First-principles data

PET-OMAD-S (machine-learned potential) run on Ga2InP3(010) surface (space group Imm2), film thickness 11.8 Å finished: surface energy = 0.83 J m-2
optB88-vdW run on LaB5C(110) surface (space group P4mm), film thickness 14.7 Å (remark: doubtful: it includes the strain energy of another functional's geometry) finished: surface energy = 2.12 J m-2
PBEsol run on AlZr2C MAX phase(11-20) surface (space group P63/mmc), film thickness 4.9 Å (remark: doubtful: it includes the strain energy of another functional's geometry) finished: surface energy = 2.24 J m-2
Buckingham (force field) run on TiO2-II(100) surface (space group Pbcn), film thickness 4.5 Å finished: surface energy = 2.42 J m-2 [experiment: TiO2 (rutile, P42/mnm): mean surface energy 2.2 J/m² (anhydrous surface)]
PBEsol run on marcasite-type CrSb2(010) surface, film thickness 6.9 Å (remark: not the ground state) finished: surface energy = 0.99 J m-2
WC run on SC16 GaAs(110) surface, film thickness 7.3 Å (remark: doubtful: it includes the strain energy of another functional's geometry) finished: surface energy = 0.67 J m-2 [experiment: GaAs (zinc-blende, F-43m): surface energy 0.86 J/m² ((110) face)]
PET-MAD-S 1.6 (machine-learned potential) run on CuTh2(101) surface (space group I4/mcm), film thickness 4.4 Å finished: surface energy = 1.27 J m-2
rigid-ion Morse (force field) run on rock salt NiO(001) surface, film thickness 10.2 Å (remark: not the ground state) finished: surface energy = 1.11 J m-2